Simulation summary

optB88-vdW gives Tl2CdZnF6 (Fm-3m) an average volume per atom of 16 A^3/atom.